Computed values

We ran r²SCAN+SOC on LiCa$_2$NpO$_6$ in R3 and found that its spin splitting of the valence band is 30 meV, its linear-in-k valence-band spin-splitting parameter is 0.27 eV Å and its spin splitting Δ$_{CB}$ is 32 meV.
When RbKHg2Br6 in R3 is calculated with r²SCAN+SOC, the spin splitting of the valence band is 14 meV, the linear-in-k valence-band spin-splitting parameter is 0.32 eV Å, the spin splitting Δ$_{CB}$ is 0.00 meV and the k-linear conduction-band spin-splitting coefficient is 0.08 eV Å.
When AgAuSe in Cmcm is calculated with r²SCAN+SOC, the spin splitting of the valence band is 0.00 meV, the linear-in-k valence-band spin-splitting parameter is 0.00 eV Å, the spin splitting Δ$_{CB}$ is 0.00 meV and the k-linear conduction-band spin-splitting coefficient is 0.00 eV Å.
We ran r²SCAN+SOC on C$_7$H$_8$N$_2$OS$_2$ in P-1 and found that its spin splitting of the valence band is 0.00 meV, its linear-in-k valence-band spin-splitting parameter is 0.00 eV Å, its spin splitting Δ$_{CB}$ is 0.00 meV and its k-linear conduction-band spin-splitting coefficient is 0.00 eV Å.
We ran r²SCAN+SOC on Tl$_4$HfS$_4$ in P-1 and found that its spin splitting of the valence band is 0.00 meV, its linear-in-k valence-band spin-splitting parameter is 0.00 eV Å, its spin splitting Δ$_{CB}$ is 0.00 meV and its k-linear conduction-band spin-splitting coefficient is 0.00 eV Å.
When CaSnB$_{12}$ in Fm-3m is calculated with r²SCAN+SOC, the spin splitting of the valence band is 0.00 meV, the linear-in-k valence-band spin-splitting parameter is 0.00 eV Å, the spin splitting Δ$_{CB}$ is 0.00 meV and the k-linear conduction-band spin-splitting coefficient is 0.00 eV Å.
When Cs2WO4 in Pnma is calculated with r²SCAN+SOC, the spin splitting of the valence band is 0.00 meV, the linear-in-k valence-band spin-splitting parameter is 0.00 eV Å, the spin splitting Δ$_{CB}$ is 0.00 meV and the k-linear conduction-band spin-splitting coefficient is 0.00 eV Å.
When lithium tellurate in P4$_1$22 is calculated with r²SCAN+SOC, the spin splitting of the valence band is 2 meV and the spin splitting Δ$_{CB}$ is 0.00 meV.
We ran r²SCAN+SOC on Hg$_2$SnBr$_2$ in R-3m and found that its spin splitting of the valence band is 0.00 meV, its linear-in-k valence-band spin-splitting parameter is 0.00 eV Å, its spin splitting Δ$_{CB}$ is 0.00 meV and its k-linear conduction-band spin-splitting coefficient is 0.00 eV Å.
We ran r²SCAN+SOC on iron disulphide in C2/m and found that its spin splitting of the valence band is 0.00 meV, its linear-in-k valence-band spin-splitting parameter is 0.00 eV Å, its spin splitting Δ$_{CB}$ is 0.00 meV and its k-linear conduction-band spin-splitting coefficient is 0.00 eV Å.
When In$_2$HfI$_6$ in R-3 is calculated with r²SCAN+SOC, the spin splitting of the valence band is 0.00 meV, the linear-in-k valence-band spin-splitting parameter is 0.00 eV Å, the split-off gap in the conduction band is 0.26 eV, the spin splitting Δ$_{CB}$ is 0.00 meV and the k-linear conduction-band spin-splitting coefficient is 0.00 eV Å.
When SrAu$_2$SiTe$_4$ in I222 is calculated with r²SCAN+SOC, the spin splitting of the valence band is 35 meV, the linear-in-k valence-band spin-splitting parameter is 0.56 eV Å, the spin splitting Δ$_{CB}$ is 0.00 meV and the k-linear conduction-band spin-splitting coefficient is 0.11 eV Å.